DFT results

When GaRhF6 (R32) is calculated with DFT-r2SCAN, the magnetic moment is 0.00 μB/atom.
When MnYTe₃ (P-1) is calculated with r²SCAN+rVV10, the magnetic moment is 0.00 μB/atom.
We ran DFT-r2SCAN on CsAu (P63/mmc) and found that its magnetic moment is 0.00 μB/atom.
We ran DFT-r2SCAN on Co₂CrNb (P3m1) and found that its magnetic moment is 0.56 μB/atom.
We ran r²SCAN+U on Sr2YCoO5 (C2/m) and found that its magnetic moment is 0.00 μB/atom.
When Zn2O(CO3) (Cmcm) is calculated with r²SCAN+rVV10, the magnetic moment is 0.00 μB/atom.
We ran r²SCAN+rVV10 on Cu₂Bi₂O₅ (Ibam) and found that its magnetic moment is 0.00 μB/atom.
When AuScTe3 (P2/m) is calculated with r²SCAN+rVV10, the magnetic moment is 0.00 μB/atom.
When ZrNi₂O₅ (P-1) is calculated with r²SCAN+U, the magnetic moment is 0.00 μB/atom.
We ran DFT-r2SCAN on MgSc₃Si (Amm2) (remark: the magnetic order is undecided) and found that its magnetic moment is 0.42 μB/atom.
We ran r²SCAN+rVV10 on PbSr₃PoTe₃ (Pm-3m) and found that its magnetic moment is 0.00 μB/atom.
When Zn₂GeO₃ (P2₁2₁2₁) is calculated with DFT-r2SCAN, the magnetic moment is 0.00 μB/atom.
We ran DFT-r2SCAN on ZrAgO₃ (P2₁) and found that its magnetic moment is 0.00 μB/atom.
When Ca4PdO6 (R-3c) is calculated with DFT-r2SCAN, the magnetic moment is 0.00 μB/atom.
When Sr3RuO5 (P63/mmc) is calculated with DFT-r2SCAN (remark: the magnetic order is undecided), the magnetic moment is 0.07 μB/atom.
We ran DFT-r2SCAN on TaCoZn₃N₄ (Cmm2) and found that its magnetic moment is 0.00 μB/atom.
We ran DFT-r2SCAN on RuFeCaSrO₆ (P2₁) and found that its magnetic moment is 0.00 μB/atom.
When BaCO3 (P-6c2) is calculated with DFT-r2SCAN, the magnetic moment is 0.00 μB/atom.
When OsLaO₄ (P2₁/c) is calculated with DFT-r2SCAN, the magnetic moment is 0.00 μB/atom.
We ran DFT-r2SCAN on MgCa₂O₃ (P2₁/m) and found that its magnetic moment is 0.00 μB/atom.
When NiCoCr₃SiC (F-43m) is calculated with DFT-r2SCAN (remark: the magnetic order is undecided), the magnetic moment is 0.08 μB/atom.
When Ni₂Sr₂KO₆ (C2) is calculated with r²SCAN+U, the magnetic moment is 0.00 μB/atom.
When Ti5O8 (R3) is calculated with r²SCAN+U (remark: the magnetic order is undecided), the magnetic moment is 0.00 μB/atom.
When Fe₁₄B₃F₅₁ (R3) is calculated with r²SCAN+U, the magnetic moment is 0.15 μB/atom.